Simulation summary

1. Au2Ag3 in I4/mmm: SevenNet-l3i5 (machine-learned potential) E_f -0.04 eV atom⁻¹
2. MoVPt2Se8 in P2: rev-vdW-DF2 E_f -0.43 eV atom⁻¹
3. Hf5Te6Se2 in C2/m: MACE-MPA-0 (machine-learned potential) E_f -0.94 eV atom⁻¹
4. Ni5PdGe3 in Amm2: GGA-PBEsol E_f -0.37 eV atom⁻¹
5. Mo2Au in I4/mmm: RPA@r²SCAN E_f 0.27 eV atom⁻¹
6. CoNiAs in F-43m: rSCAN (remark: doubtful: it includes the strain energy of another functional's geometry) E_f -0.10 eV atom⁻¹
7. Y2MnNi4Sb3 in P-4m2: MACE-MPA-0 (machine-learned potential) E_f -0.55 eV atom⁻¹
8. BaSrSn2Br12 in R-3m: SevenNet-0 (machine-learned potential) (remark: doubtful: it relaxed to a cell whose proportions differ from the given one's by over 8%) E_f -1.35 eV atom⁻¹
9. Pb3Nb2O8 in R-3m: SevenNet-0 (machine-learned potential) E_f -1.90 eV atom⁻¹
10. BiRuO3 in Pm-3m: MACE-MPA-0 (machine-learned potential) E_f -0.84 eV atom⁻¹
11. NbMo3CN3 in P3m1: RPA@PBEsol (remark: doubtful: it includes the strain energy of another functional's geometry) E_f -0.45 eV atom⁻¹
12. SrY4S5 in R-3m: r²SCAN E_f -2.31 eV atom⁻¹
13. Ag2ZnGeS2Se2 in Fmm2: LDA E_f -0.29 eV atom⁻¹
14. CsLiHgF6 in P-31c: vdW-DF3-opt2 (remark: doubtful: it includes the strain energy of another functional's geometry) E_f -1.91 eV atom⁻¹
15. Mo3Rh2Cu3 in R32: vdW-DF-cx (remark: doubtful: it includes the strain energy of another functional's geometry) E_f 0.17 eV atom⁻¹
16. H5NCl2 in Imm2: r²SCAN+D3(BJ) E_f -0.68 eV atom⁻¹